{"compound": "InAl₇Ta₁₆O₄₈ (indium aluminum tantalum oxide)", "space_group": "No. 69", "method": "r2SCAN", "magnetization M [μB/atom]": 0.00}
{"compound": "Ba16CoSc7Mo8O48", "space_group": "Fmmm", "method": "r2SCAN+U", "magnetization M [μB/atom]": 0.00}
{"compound": "Cr3Si-type Mo₃Si", "method": "r2SCAN", "magnetization M [μB/atom]": 0.00}
{"compound": "La₂B₄O₉", "space_group": "No. 2", "method": "r2SCAN", "magnetization M [μB/atom]": 0.00}
{"compound": "TaV₂O₆ (tantalum vanadium oxide)", "space_group": "No. 136", "method": "r2SCAN", "magnetization M [μB/atom]": 0.33}
{"compound": "Mg₃ZnTe₄ (magnesium zinc telluride)", "space_group": "No. 215", "method": "HSEsol", "magnetization M [μB/atom]": 0.00}
{"compound": "Heusler ScPd₂In", "method": "r2SCAN", "magnetization M [μB/atom]": 0.00}
{"compound": "RhPt₄ intermetallic", "space_group": "No. 87", "method": "r2SCAN", "magnetization M [μB/atom]": 0.48}
{"compound": "Ti3InC4", "space_group": "Pm-3m", "method": "r2SCAN", "magnetization M [μB/atom]": 0.00}
{"compound": "Ba₈HfTi₇O₂₄ (barium hafnium titanium oxide)", "space_group": "No. 107", "method": "r2SCAN", "magnetization M [μB/atom]": 0.00}
{"compound": "La₂Te₄O₁₁", "space_group": "No. 15", "method": "r2SCAN", "magnetization M [μB/atom]": 0.00}
{"compound": "Ba₄Ta₂O₉ (barium tantalum oxide)", "space_group": "No. 176", "method": "r2SCAN", "magnetization M [μB/atom]": 0.00}
{"compound": "La3Pd4Al4", "space_group": "Immm", "method": "r2SCAN", "magnetization M [μB/atom]": 0.00}
{"compound": "Lu₁₇PdAl₆O₃₆ (lutetium palladium aluminum oxide)", "space_group": "No. 1", "method": "r2SCAN", "remark": "the magnetic order is undecided", "magnetization M [μB/atom]": 0.02}
{"compound": "La₄Ir₂I (lanthanum iridium iodide)", "space_group": "No. 166", "method": "r2SCAN+D4", "magnetization M [μB/atom]": 0.00}
{"compound": "Al₂CS", "space_group": "No. 122", "method": "HSE06", "magnetization M [μB/atom]": 0.00}
{"compound": "AuCd₈In₁₅Ge₈As₃₂", "space_group": "No. 82", "method": "r2SCAN+rVV10", "magnetization M [μB/atom]": 0.00}
{"compound": "MoFeSi (molybdenum iron silicide)", "space_group": "No. 62", "method": "r2SCAN", "magnetization M [μB/atom]": 0.00}
{"compound": "Ti₂ReIn intermetallic", "space_group": "No. 123", "method": "r2SCAN", "magnetization M [μB/atom]": 0.00}
{"compound": "RbCuMnTe2", "space_group": "I-4m2", "method": "r2SCAN+rVV10", "magnetization M [μB/atom]": 0.00}
{"compound": "InAl₂Sb₃ (indium aluminum antimonide)", "space_group": "No. 9", "method": "HSEsol", "magnetization M [μB/atom]": 0.00}
{"compound": "Ni₂Sn intermetallic", "space_group": "No. 194", "method": "BEEF-vdW", "magnetization M [μB/atom]": 0.00}
{"compound": "SrCa₃O₄ (strontium calcium oxide)", "space_group": "No. 12", "method": "r2SCAN", "magnetization M [μB/atom]": 0.00}
{"compound": "Sc₃₅InSb₁₈P₁₈", "space_group": "No. 156", "method": "r2SCAN", "magnetization M [μB/atom]": 0.00}